At the rev-vdW-DF2//r2SCAN+rVV10 level, (tert-butyl)phosphine adsorbed on methylated amorphous SiO2 as a model for SiOCH, with 2.8 Si–CH3 nm⁻² and 1.4 OH nm⁻² (supercell area of 1.45 nm²) (remark: not checked against measurements; one patch of a glass that a learned potential made; the slab may have a lower form) shows a molecular adsorption energy (negative if bound) of -0.62 eV.
According to r2SCAN, an O atom (bonded to 1 In, 1 Ga and 1 Zn; 3.29 Å from the defect) at interstitial H (charge -1; as a hydroxyl; nearest metals Ga at 2.4 Å, Zn at 2.5 Å, Zn at 2.5 Å, In at 2.5 Å and Zn at 2.6 Å) in amorphous In-Ga-Zn oxide (In:Ga:Zn = 2:1:3) (remark: not checked against measurements; a learned potential made the glass; it may ionize in a larger cell; metals trap two of the electrons, and in HSE06 such forms are almost never as stable as charge +1; includes a lasting rearrangement of the glass; without the cell's charged background, about 0.2 eV higher per unit of positive charge; with the core hole its sign may differ) has an initial-state O 1s binding-energy shift (relative to its element's mean in the defect-free film) of 0.01 eV and an initial-state O 1s binding-energy shift (relative to the same atom without the defect) of -0.38 eV.
At the ωB97M-V//ωB97X-D3(BJ) level, the gas-phase dissociation BH2Ph⁻ → BHPh⁻ + H (remark: not checked against measurements) shows a dissociation energy at 0 K of 4.36 eV.
At the PBE0-D3(BJ)//ωB97X-D3(BJ) level, the gas-phase dissociative ionization e⁻ + GaCl(NMe2)2 → Ga(NMe2)2⁺ + Cl + 2 e⁻ (remark: not checked against measurements) shows a thermochemical threshold energy at 0 K of 10.72 eV.
At the r2SCAN level, an O atom (bonded to 3 In and 1 Ga; to 2 In and 1 Ga without the defect; 2.94 Å from the defect) at an O vacancy holding one H (charge +1; as H on metal; the missing O was bonded to 1 In and 2 Ga; nearest metals Ga at 1.8 Å, In at 1.9 Å, Ga at 2.2 Å, Ga at 3.6 Å and Ga at 3.7 Å) in amorphous multicomponent oxide with In, Ga and Zn cations in a mole ratio of 1:2:1 (remark: not checked against measurements; a learned potential made the glass; includes a lasting rearrangement of the glass; without the cell's charged background, about 0.2 eV higher per unit of positive charge; with the core hole its sign may differ) shows an initial-state O 1s binding-energy shift (relative to its element's mean in the defect-free film) of -0.16 eV and an initial-state O 1s binding-energy shift (relative to the same atom without the defect) of -0.03 eV.
According to r2SCAN-D4//ωB97X-D3(BJ), the gas-phase protolysis Ti(N(CH3)2)4 + NH3 → Ti(N(CH3)2)3(NH2) + HN(CH3)2 (remark: the same calculation in ωB97M-V missed its lab check on transition metals' reaction enthalpies) has a reaction enthalpy at 298 K of 13.4 kJ/mol.
According to a mean-field microkinetic model on rev-vdW-DF2 (worse than guessing on published processes), thermal ALD of Ir on Ir(111) from IrCp(CO)2, then CH3CH2I, then H2 (doses: 10 Pa for 2 s then 100 Pa for 10 s then 100 Pa for 10 s, with 5 s purges) (remark: this model missed its lab check; the precursor already loosens a ligand as it lands; the model has no sink for the precursor's carbon, so any that stays limits growth; self-limited growth, with solid C favoured) has a net Ir growth per cycle (400 °C) of 2.9 atoms/nm².
At the HSE06 level, interstitial H near the Ge(001)/GeO2 interface (0.8 Å into the amorphous GeO2 from interface 1, bonded to 1 O at charge +1, bonded to 1 O at charge -1, Fermi level at the VBM of Ge, against H2 molecules) (remark: one site in one model; includes a wider rearrangement of the stack; the H stays a proton, with its electrons on the stack's own atoms; not checked against measurements) shows a formation energy (charge -1) of 1.22 eV.
According to scalar-relativistic CCSD(T), a free pair of neutral palladium and rhenium atoms (lowest state found, referenced to the free atoms) (remark: not checked against measurements; lacks spin-orbit coupling, which matters here; less sure, as one determinant describes the pair poorly) has an interaction energy (1.8 Å apart) of 4.059 eV and an interaction energy (2 Å apart) of 0.267 eV.
According to HSE06, rhodium at an interstitial site in sapphire (Al2O3) (total magnetic moment 0 μB for q = -1 and 1 μB for q = -2) (remark: the same atoms are lower as another defect) has a transition level above valence band (-1/-2) of 7.64 eV and a transition level below conduction band (-1/-2) of 0.47 eV.
According to rev-vdW-DF2//r2SCAN+rVV10, the removal of one surface atom as H2O(g) on previously adsorbate-free (100) face of MgO loaded with 5.7 HBr per square nanometer (cell area 1.41 nm²) (remark: not checked against measurements; a rebuilt layer, which a real surface needn't reach; an upper bound) has a removal energy (at the easiest site found, with any ligands taken from the surface) of 1.89 eV.
At the ωB97X-D3(BJ) level, gaseous GeMeF (name: fluoro(methyl)germanium) shows a Ge-C distance of 1.976 Å, a Ge-F distance of 1.769 Å and a C-Ge-F angle of 95 degrees.
According to rev-vdW-DF2, NH3 adsorbed on Mo(110) precovered with 1.1 PhEt per nm² (1.75 nm² cell, PhEt: ethylbenzene) has a shortest bond from adsorbate N to surface Mo of 2.30 Å and a longest N-H bond length within the adsorbate of 1.03 Å.
According to harmonic transition-state theory on optB88-vdW//rev-vdW-DF2, the reaction Ti(CH3NCH2)* → Ti* + CH3NCH2* on Si-terminated C54-TiSi2(111) (remark: the same calculation in rev-vdW-DF2 missed its lab check on barriers; the saddle has no imaginary mode on a rigid slab; an earlier saddle may be higher) has a log10 of the forward rate constant in s⁻¹ (200 °C) of 2.8, a log10 of the forward rate constant in s⁻¹ (300 °C) of 4.4, a log10 of the forward rate constant in s⁻¹ (400 °C) of 5.5 and a log10 of the backward rate constant in s⁻¹ (300 °C, per site at unit coverages) of 7.1.
At the HSE06 level, Rh on Mo's site in free-standing monolayer 2H-MoTe2 shows a most stable charge with Fermi level in mid gap of 0.00 e, a highest stable charge of 1 e and a lowest stable charge of -1 e.
At the ωB97M-V/SMD//B3LYP-D4 level, Sc-O bond breaking by H2O in the water-solvated Sc(OH)2(H2O)-OSc(OH)2(H2O) cluster model of Sc2O3 (hydrolysis in pure water, 3 additional explicit water molecules) (remark: this method missed its lab check; the metal has fewer neighbors than in many solids, so may react far more easily than its film; the metal may hold too few waters; ωB97M-V's barriers on metals are below measured ones; forms with a further bridge, which can be much lower, were left out) shows a Gibbs energy barrier at 25 °C (largest rise from the reactants or any minimum reached first) of 45.8 kJ/mol and a log10 of the Eyring rate per bond in s⁻¹ (25 °C, in pure water) of 4.8.